Calculated properties

1. Si₀.₅Ge₀.₅(100)-2×1 surface with one hydrogen atom bonded to each end of every dimer, reaction Si-H* + Ru(EtCp)2 → Si-Ru(EtCp)* + EtCpH (Ru(EtCp)2 = bis(ethylcyclopentadienyl)ruthenium), supercell area of 1.22 nm²: rev-vdW-DF2//r2SCAN+rVV10 (remark: r2SCAN+rVV10 missed its lab check on barriers; a lower path may exist; one random arrangement of the alloy) Ea from the adsorbed state 1.54 eV, ETS relative to the separated reactants 0.92 eV
2. bare Co(0001), reaction [C4H7O]* + MoCl5 → Cl* + [C4H7O]MoCl4* at a full inhibitor layer of butanal (bound by butanal → C4H7O* + ½ H2; 6.1 per nm²), less one molecule per cell,, 1.47 nm² cell, gas at 10 Pa: transition-state theory on optB88-vdW//r2SCAN+rVV10 (remark: not checked against measurements; from a constrained structure, not a true saddle; the adsorbed precursor is ionized, so this holds only at about one per cell; the reference layer relaxed to a lower form; the top may be a constrained point on the way into the layer; with estimated vibrations) log10 of the surface reaction rate constant relative to the adsorbed state, k in s⁻¹, T = 400 °C 3.2
3. amorphous HfO2 with 6.7 OH per nm², carrying the product of O-H* + MoCp2H2 → O-MoH(C5H5)2* + H2, reaction MoH(C5H5)2* + H2 → MoH2(C5H5)* + CpH, 1.19 nm² cell, gas at 10 Pa: transition-state theory on ωB97M-V//r2SCAN+rVV10 (remark: not checked against measurements; a lower path may exist; one patch of a glass that a learned potential made; the reference surface relaxed to a lower form; with estimated vibrations) log10 of the net turnover frequency in s⁻¹ at 150 °C, neglecting competing reactions -20.1, log10 of the net turnover frequency in s⁻¹ at 250 °C, neglecting competing reactions -15.5, log10 of the net turnover frequency in s⁻¹ at 350 °C, neglecting competing reactions -12.3, log10 of the net turnover frequency in s⁻¹ at 450 °C, neglecting competing reactions -10.0
4. Si(100)-(2×1), with one H on each dimer atom versus amorphous SiO2 with 4.1 OH per nm², initial uptake of bis(2,4-dimethylpentadienyl)ruthenium with no inhibitor, precursor at 10 Pa: transition-state theory on HSE06-D3(BJ)//r2SCAN+rVV10 (no better than guessing on published processes) (remark: r2SCAN+rVV10 missed its lab check on sticking probabilities; first steps on ideal surfaces, not a film's selectivity; one patch of a glass that a learned potential made; the limits are for a further step that takes 1 s or no time; the slab has a lower form; this approach missed its lab check on selectivity; uptake on H-terminated Si may be too low; uptake on SiO2 is rough) decadic logarithm of the rate of uptake on H-terminated Si normalised to that on SiO₂ (lower bound, 150 °C) -13.2, upper bound on log10 of the ratio of the uptake rate on H-terminated Si to that on SiO₂ at 150 °C -4.2
5. OH-terminated wurtzite ZnO(0001) with a bridging hydroxyl density of 5.6 nm⁻², reaction Ru(EtCp)2 → Ru(EtCp)* + EtCp* (Ru(EtCp)2 = bis(ethylcyclopentadienyl)ruthenium), supercell area of 1.08 nm²: rev-vdW-DF2//r2SCAN+rVV10 (remark: not checked against measurements; the polar slab has an unscreened field) reaction energy from the separated reactants to the adsorbed products -0.47 eV
6. amorphous InGaZnO₄ with 6.9×10¹⁴ OH/cm², methoxo(methyl)bis(methylcyclopentadienyl)hafnium adsorbed, supercell area of 1.16 nm²: r2SCAN+rVV10 (remark: one patch of a glass that a learned potential made; the slab has a lower form) supercell dipole moment change due to adsorption, positive when the positive end points to the vacuum 0.18 e Å, zero-point energy correction to the adsorption energy 0.14 eV, harmonic entropy change of adsorption, ΔS_ads(250 °C, 1 bar) -274 J/(mol K)
7. clean Pt(111) surface, reaction C4H10O3P* + H2O → BuPO3H2 + OH* at a full inhibitor layer of butylphosphonic acid (bound by BuPO3H2 → PC4H10O3* + ½ H2; 4.8 per nm²), supercell area of 1.67 nm²: rev-vdW-DF2//r2SCAN+rVV10 (remark: r2SCAN+rVV10 missed its lab check on layers' densities and losses) reaction energy from the separated reactants to the adsorbed products 0.74 eV
8. bare TiN(100) surface, reaction Ru(tmm)(CO)3 → Ru(tmm)(CO)2* + CO* (Ru(tmm)(CO)3 = tricarbonyl(trimethylenemethane)ruthenium) at a full inhibitor layer of acetone (bound by acetone → C3H5O* + ½ H2; 3.4 per nm²), supercell area of 1.78 nm²: rev-vdW-DF2//r2SCAN+rVV10 (remark: not checked against measurements; from a constrained structure, not a true saddle) ETS relative to the separated reactants 1.09 eV, increase in TS energy caused by the inhibitor, relative to the uninhibited surface, each at its best site 1.39 eV
9. a-MoO₃ surface (4.1 OH nm⁻²) representing the native oxide of molybdenum, tricarbonyl(trimethylenemethane)ruthenium adsorbed on a full inhibitor layer of butanethiol (bound by BuSH + OH* → C4H9S* + H2O; 4.1 per nm²), less one molecule per cell,, supercell area of 1.46 nm²: transition-state theory on rev-vdW-DF2//r2SCAN+rVV10 (remark: not checked against measurements; one patch of a glass that a learned potential made; with estimated vibrations) Arrhenius parameter Ea of molecular desorption at 250 °C 0.59 eV, log10 of the first-order rate constant for molecular desorption in s⁻¹ at 150 °C 10.6, log10 of the first-order rate constant for molecular desorption in s⁻¹ at 250 °C 11.9, log10 of the first-order rate constant for molecular desorption in s⁻¹ at 350 °C 12.8
10. clean Ru(0001) surface, reaction [C3H3N2]* + Ru(tmm)(CO)3 → [C3H3N2]Ru(tmm)(CO)2* + CO (Ru(tmm)(CO)3 = tricarbonyl(trimethylenemethane)ruthenium) at a full inhibitor layer of imidazole (bound by imidazole → C3H3N2* + ½ H2; 4.4 per nm²), supercell area of 1.57 nm²: optB88-vdW//r2SCAN+rVV10 (remark: not checked against measurements; the separated products may be too high) reaction energy between isolated reactants and isolated products 0.13 eV
11. amorphous SiO₂ with 4.1×10¹⁴ OH/cm², reaction O-[C3H9Si]* + Ni(dmap)2 → O-Ni(dmap)* + [C3H9Si]dmap (Ni(dmap)2 = bis(1-dimethylamino-2-propoxo)nickel) at a full inhibitor layer of (dimethylamino)trimethylsilane (bound by SiMe3(NMe2) + H* → SiC3H9* + C2H7N; 2.8 per nm²), less one molecule per cell,, supercell area 1.45 nm², p_gas = 10 Pa: transition-state theory on HSE06-D3(BJ)//r2SCAN+rVV10 (remark: not checked against measurements; its electronic state is in doubt; one patch of a glass that a learned potential made; the slab has a lower form; with estimated vibrations) log10 of the net turnover frequency in s⁻¹ at 150 °C, neglecting competing reactions -29.8, log10 of the net turnover frequency in s⁻¹ at 250 °C, neglecting competing reactions -25.1, log10 of the net turnover frequency in s⁻¹ at 350 °C, neglecting competing reactions -21.9
12. bare a-Al₂O₃, reaction RuCp2 → Ru(C5H5)* + C5H5* (RuCp2 = bis(cyclopentadienyl)ruthenium), supercell area 1.11 nm², p_gas = 10 Pa: transition-state theory on r2SCAN+rVV10 (remark: this method missed its lab check on sticking probabilities; a lower path may exist; includes a rearrangement of the surface; one patch of a glass that a learned potential made) Arrhenius activation energy of the reaction from the adsorbed state at 250 °C 2.57 eV, log10(A / s⁻¹) for the reaction from the adsorbed state at 250 °C 14.0, log10 of the surface reaction rate constant relative to the adsorbed state, k in s⁻¹, T = 250 °C -10.8, log10 of the forward turnover frequency in s⁻¹ at 250 °C, neglecting the reverse reaction -13.4
13. OH-terminated a-WO₃ (4.1 OH/nm²) as a model for tungsten native oxide, reaction O-H* + HfCl4 → O-HfCl3* + HCl at a full inhibitor layer of trimethoxy(propyl)silane (bound by Si(nPr)(OMe)3 + H* → SiC5H13O2* + CH4O; 2.0 per nm²), less one molecule per cell,, supercell area 1.46 nm², p_gas = 10 Pa: transition-state theory on r2SCAN+rVV10 (remark: not checked against measurements; an unconfirmed saddle; one patch of a glass that a learned potential made; other bonds change too; with estimated vibrations) base-10 logarithm of the reverse rate coefficient in s⁻¹ at 250 °C 7.2
14. a-Si₃N₄ surface bearing 4.3 NH₂ groups and 4.3 NH groups per nm², reaction [C6H5O]* + Ru(EtCp)2 → EtCp* + [C6H5O]Ru(EtCp) (Ru(EtCp)2 = bis(ethylcyclopentadienyl)ruthenium) at a full inhibitor layer of phenol (bound by phenol → C6H5O* + H*; 1.7 per nm²), supercell area 1.16 nm², p_gas = 10 Pa: transition-state theory on rev-vdW-DF2//r2SCAN+rVV10 (remark: not checked against measurements; from a constrained structure, not a true saddle; its edge-sharing tetrahedra may be unusually reactive; one patch of a glass that a learned potential made; the slab has a lower form; with estimated vibrations) log10 of the surface reaction rate constant relative to the adsorbed state, k in s⁻¹, T = 250 °C -39.0
15. clean Mo(110) surface, reaction MoO2Cl2 → MoO2Cl2* (between the inhibitors) at a full inhibitor layer of 1-octanethiol (bound by OctSH → C8H17S* + ½ H2; 5.9 per nm²), less one molecule per cell,, supercell area of 1.54 nm²: rev-vdW-DF2//r2SCAN+rVV10 (remark: not checked against measurements; the reference layer relaxed to a lower form) reaction energy from the separated reactants to the adsorbed products -2.76 eV
16. clean W(110) surface, reaction [C4H9S]* + MoO2Cl2 → Cl* + [C4H9S]MoO2Cl at a full inhibitor layer of butanethiol (bound by BuSH → C4H9S* + ½ H2; 6.1 per nm²), less one molecule per cell,, supercell area of 1.48 nm²: optB88-vdW//r2SCAN+rVV10 (remark: not checked against measurements; the reference layer relaxed to a lower form; the top may be a constrained point on the way into the layer) ETS relative to the separated reactants -0.42 eV
17. clean C54-TiSi₂(001), H2O adsorbed on a full inhibitor layer of butanal (bound by butanal → C4H7O* + H*; 3.8 per nm²), supercell area of 1.57 nm²: transition-state theory on rev-vdW-DF2//r2SCAN+rVV10 (remark: r2SCAN+rVV10 missed its lab check on layers' densities and losses; the slab has a lower form) Arrhenius parameter Ea of molecular desorption at 250 °C 0.36 eV, log10 of the first-order rate constant for molecular desorption in s⁻¹ at 150 °C 10.1, log10 of the first-order rate constant for molecular desorption in s⁻¹ at 250 °C 10.9, log10 of the first-order rate constant for molecular desorption in s⁻¹ at 350 °C 11.5, log10 of the first-order rate constant for molecular desorption in s⁻¹ at 450 °C 11.8
18. OH- and H-passivated Si(100)-(2×1) with one of each on every dimer and the OH groups lined up on a single side of the row, reaction O-H* + HfCl4 → O-HfCl3* + HCl at a full inhibitor layer of (dimethylamino)trimethylsilane (bound by SiMe3(NMe2) + H* → SiC3H9* + C2H7N; 3.4 per nm²), less one molecule per cell,, supercell area 1.18 nm², p_gas = 10 Pa: transition-state theory on ωB97M-V//r2SCAN+rVV10 (remark: not checked against measurements; from a constrained structure, not a true saddle; with estimated vibrations) Arrhenius activation energy of the reaction from the adsorbed state at 250 °C 1.14 eV, log10 of the surface reaction rate constant relative to the adsorbed state, k in s⁻¹, T = 250 °C 2.1, log10 of the probability of reaction per gas-surface collision at 250 °C -4.5
19. 4H-SiC(0001), with one H on each top Si atom, tricarbonyl(2,3-dimethylbutadiene)ruthenium adsorbed, 0.98 nm² cell: r2SCAN+rVV10 (remark: not checked against measurements; on the hexagonally stacked one of this polytype's two terraces) non-dissociative adsorption energy (negative if bound) -0.44 eV
20. w-CoO(0001) with a bridging OH density of 5.7 × 10¹⁴ cm⁻² (Co native oxide model), reaction O-H* + HfCl4 → O-HfCl3* + HCl at a full inhibitor layer of (dimethylamino)trimethylsilane (bound by SiMe3(NMe2) + H* → SiC3H9* + C2H7N; 2.8 per nm²), less one molecule per cell,, supercell area of 1.40 nm²: rev-vdW-DF2//r2SCAN+rVV10 (remark: not checked against measurements; from a constrained structure, not a true saddle; the products lie above the transition state; this method nearly closes the oxide's gap) ETS relative to the separated reactants -2.13 eV, increase in TS energy caused by the inhibitor, relative to the uninhibited surface, each at its best site -0.07 eV
21. bare Si(100), with buckled dimers (p(2×2)) versus amorphous HfO2 with 6.7 OH per nm², initial uptake of Si2H6 with no inhibitor, precursor at 10 Pa: transition-state theory on r2SCAN+rVV10 (no better than guessing on published processes) (remark: this method missed its lab check on sticking probabilities; first steps on ideal surfaces, not a film's selectivity; one patch of a glass that a learned potential made; the limits are for a further step that takes 1 s or no time; this approach missed its lab check on selectivity) lower limit of the log10 uptake rate ratio (bare Si/HfO₂) at 500 °C 2.9, lower limit of the log10 uptake rate ratio (bare Si/HfO₂) at 600 °C 1.9, upper limit of the log10 uptake rate ratio, bare Si vs. HfO₂, at 500 °C 4.2, upper limit of the log10 uptake rate ratio, bare Si vs. HfO₂, at 600 °C 3.7
22. clean Cu(111) surface, reaction [C6H6N]* + SiH(NMe2)3 → NMe2* + [C6H6N]SiH(NMe2)2 (SiH(NMe2)3 = tris(dimethylamino)silane) at a full inhibitor layer of aniline (bound by aniline → C6H6N* + ½ H2; 5.4 per nm²), less one molecule per cell,, supercell area 1.48 nm², p_gas = 10 Pa: transition-state theory on r2SCAN+rVV10 (remark: not checked against measurements; a lower path may exist; a surface atom is drawn up, over an unknown barrier; an inhibitor lifts off the surface, over an unknown barrier; from a constrained structure, not a true saddle; with estimated vibrations) Arrhenius activation energy of the reaction from the adsorbed state at 250 °C 4.42 eV, log10(A / s⁻¹) for the reaction from the adsorbed state at 250 °C 12.1, log10 of the surface reaction rate constant relative to the adsorbed state, k in s⁻¹, T = 250 °C -30.5, log10 of the probability of reaction per gas-surface collision at 250 °C -44.6
23. Si₀.₅Ge₀.₅(100)-(2×1) with two H per dimer, one on each atom, compared with amorphous SiO₂ at 4.1 OH per nm², initial uptake of tricarbonyl(trimethylenemethane)ruthenium with no inhibitor, p_precursor = 10 Pa: transition-state theory on HSE06-D3(BJ)//r2SCAN+rVV10 (no better than guessing on published processes) (remark: r2SCAN+rVV10 missed its lab check on sticking probabilities; first steps on ideal surfaces, not a film's selectivity; one patch of a glass that a learned potential made; the limits are for a further step that takes 1 s or no time; the reference surface relaxed to a lower form; the slab has a lower form; this approach missed its lab check on selectivity; uptake on H-terminated SiGe is rough) lower limit of the log10 uptake rate ratio (H-terminated SiGe to SiO₂) at 250 °C -7.5, lower limit of the log10 uptake rate ratio (H-terminated SiGe to SiO₂) at 350 °C -6.0, high end of the range of log10 uptake rate ratios for H-capped SiGe over SiO₂ at 250 °C -5.3, high end of the range of log10 uptake rate ratios for H-capped SiGe over SiO₂ at 350 °C -2.0
24. amorphous TiO₂ with 4.1×10¹⁴ OH/cm², reaction Ru(acac)2(CO)2 → RuC12H14O6* (in which its C bonds to the surface's O; Ru(acac)2(CO)2 = bis(acetylacetonato)dicarbonylruthenium), supercell area of 1.46 nm²: r2SCAN+rVV10 (remark: one patch of a glass that a learned potential made) interatomic distance across the newly formed C–O bond in the relaxed product 1.36 Å